First-principles data

- zircon-type ZrSiO$_{4}$: PBE0@PBE calculated smallest direct gap 7.975 eV
- ordered Ge$_{0.25}$Si$_{0.75}$C (P3m1), [0001] axis strained uniaxially by -1.5%: GFN1-xTB (tight binding) calculated smallest direct gap 3.459 eV